First-principles data

intergranular Ta in bcc Mo (Σ19 (116)[1-10] symmetric tilt boundary), with 1.63 solute atoms per square nanometre / RPBE (remark: the same calculation in r2SCAN missed its lab check) / segregation energy at the most favorable segregation site, referenced to the lowest-energy bulk Mo site (negative means segregation is favorable): -0.20 eV